Calculated properties

Crystal, Functional, Remark, Result
bimolecular surface reaction of MoF5 and AlH2 adsorbates to MoF4 and AlH2F adsorbates on the (110) face of molybdenum, harmonic transition-state theory on optB88-vdW//rev-vdW-DF2, the same calculation in rev-vdW-DF2 missed its lab check on barriers, "log10 of the forward rate constant in s⁻¹ (200 °C, per site at unit coverages) 8.7; log10 of the forward rate constant in s⁻¹ (300 °C, per site at unit coverages) 9.2; log10 of the forward rate constant in s⁻¹ (400 °C, per site at unit coverages) 9.5; log10 of the backward rate constant in s⁻¹ (300 °C, per site at unit coverages) -3.0"
reaction Al(CH3CH(CH2)CH3)(CH3CH(CH3)O)* → Al(CH3CH(CH2)CH3)* + CH3CH(CH3)O* on Al-terminated Al3Ti(110), harmonic transition-state theory on optB88-vdW//rev-vdW-DF2, the same calculation in rev-vdW-DF2 missed its lab check on barriers; the saddle has no imaginary mode on a rigid slab, "log10 of the forward rate constant in s⁻¹ (200 °C) 4.5; log10 of the forward rate constant in s⁻¹ (300 °C) 5.8; log10 of the forward rate constant in s⁻¹ (400 °C) 6.8; log10 of the backward rate constant in s⁻¹ (300 °C, per site at unit coverages) 9.2"